Ni₂Ge (dinickel germanide) (P6̄2m) | HISS+SOC (remark: doubtful) | D(E) averaged from about 0.2 eV below to about 0.2 eV above E_F 0.186 states/eV per atom
BaLuAgS₃ (Cmcm), (001) in-plane biaxial strain of +0.5% | MACE-MPA-0+D3(BJ) (machine-learned potential) | energy relative to the unstrained structure 0.451 meV per atom | mean in-plane stress σ_∥ (positive = tensile) 0.621 GPa
Ca₃Ta₂O₃Se₄ (P6₃), in the unit cell of Ca₃Ta₂O₃S₄ | HSE06 | computed VBM–CBM gap 0.00 eV
Cu2AlGaTe4 (Pc) | GAM | E_f -0.11 eV per atom